Computed values

| Crystal | Symmetry | Theory | Result |
|---|---|---|---|
| VNi₂Rh | Pmmn, No. 59 | DFT (r2SCAN) | total magnetic moment per atom 0.00 Bohr magnetons per atom |
| Ba₃Gd₄O₉ | R32, No. 155 | hybrid DFT (HSE06) | computed band gap Eg 4.60 eV |
| Li₆WP₄ | P6₃mc, No. 186 | DFT (r2SCAN) | electron occupation of the 5d subshell per tungsten atom 5.0; mean energy of the filled tungsten 5d states measured from the valence band edge -2.92 eV; electron occupation of the 3p subshell per phosphorus atom 4.3; mean energy of the filled phosphorus 3p states measured from the valence band edge -2.02 eV |
| G-phase Zr₆Co₁₆Si₇ | - | DFT (r2SCAN) | g(EF) 0.43 per eV per atom |